Q: What does r2SCAN give for monoclinic RhAu2In2Bi2 [#12]?
A: The real part of the dielectric function at 633 nm is -4.5 and the imaginary part of the dielectric constant at a wavelength of 633 nm is 25.

Task: estimate the r2SCAN result for trigonal V4Ge2CN [#164].
Answer: real part of the dielectric function at 633 nm -2.7 and imaginary part of the dielectric constant at a wavelength of 633 nm 19

Q: What does r2SCAN give for Sr2BiZrO6 [P21/c]?
A: The real part of the dielectric function at 633 nm is 5.5 and the imaginary part of the dielectric constant at a wavelength of 633 nm is 0.12.

Q: What does r2SCAN give for orthorhombic YMoRu [#74]?
A: The real part of the dielectric function at 633 nm is -7.2 and the imaginary part of the dielectric constant at a wavelength of 633 nm is 36.

Q: What does r2SCAN+rVV10 give for rhombohedral AgSn2Te4 [#166]?
A: The real part of the dielectric function at 633 nm is 5.5 and the imaginary part of the dielectric constant at a wavelength of 633 nm is 13.

Task: estimate the r2SCAN result for tetragonal Ca2Ag4InAl3 [#115].
Answer: real part of the dielectric function at 633 nm -14 and imaginary part of the dielectric constant at a wavelength of 633 nm 15

Task: estimate the r2SCAN result for monoclinic Ba2ZnGa2 [#12].
Answer: real part of the dielectric function at 633 nm 3.9 and imaginary part of the dielectric constant at a wavelength of 633 nm 16

Task: estimate the r2SCAN result for tetragonal HfAu2Zn [#123].
Answer: real part of the dielectric function at 633 nm -9.6 and imaginary part of the dielectric constant at a wavelength of 633 nm 9.0

Task: estimate the r2SCAN result for tetragonal Ca2Ni4Ge3Sb [#115].
Answer: real part of the dielectric function at 633 nm -5.2 and imaginary part of the dielectric constant at a wavelength of 633 nm 11

Task: estimate the r2SCAN result for CaCd2In [Cmcm].
Answer: real part of the dielectric function at 633 nm -5.3 and imaginary part of the dielectric constant at a wavelength of 633 nm 33

Task: estimate the r2SCAN result for cubic NbVZn4 [#216].
Answer: real part of the dielectric function at 633 nm 3.7 and imaginary part of the dielectric constant at a wavelength of 633 nm 28

Q: What does r2SCAN give for CaLa2Rh4Ga3 [P-4m2]?
A: The real part of the dielectric function at 633 nm is 6.1 and the imaginary part of the dielectric constant at a wavelength of 633 nm is 21.